crystal, system, functional, remark, share of the assigned vibration in the band [%]
α-cristobalite SiO2(101) with 4.9 single silanols per nm², "band of the bend of OH bonded to Al (mixed with the symmetric Al-O stretch of OH bonded to Al; skeletal bend at Al bonded to four O; the higher in wavenumber of 2 such; one mode per cell) at the reacting site before the step Al-O-H* + HfCl4 → Al-O-HfCl3* + HCl (earlier: AlMe3 monomer binds at O-H and loses Me as CH4, then H2O replaces the grafted group's Me with OH, releasing CH4 (twice)), 1.6 nm² cell", r2SCAN+rVV10, "less sure, as it couples to atoms that were held", 33
(0001)-oriented β-Si₃N₄ with 6.0 NH₂ and 6.0 NH surface species per nm², "band of the wag of NH2 bonded to Hf and Si (mixed with the twist of NH2 bonded to Hf and Si; the highest in wavenumber of 4 such; one mode per cell) at the reacting site after the step N-H* + HfI4 → N-HfI3* + HI, in-plane cell area of 1.5 nm²", r2SCAN+rVV10, the product may have lower forms, 53
clean Ru(0001) surface, "band of the rock of CH3 bonded to N (mixed with the Ta-N stretch of N bonded to two C, Ru and Ta; the 4th highest in wavenumber of 4 such; one mode per cell) at the reacting site after the step Ta(NMe2)5 → Ta(NMe2)4* + NMe2*, in-plane cell area of 1.0 nm²", r2SCAN+rVV10, the product may have lower forms, 46
otherwise hydrogen-covered silicon (110) face, "band of the rock of SiH3 bonded to Si (mixed with the rock of SiH3 bonded to Ge; 2 modes per cell) at the reacting site after the step Si2H6(g) → SiH3* + SiH3* (at two bonded surface atoms (bare Si and bare Ge)), in-plane cell area of 1.3 nm²", r2SCAN+rVV10, the product may have lower forms, 66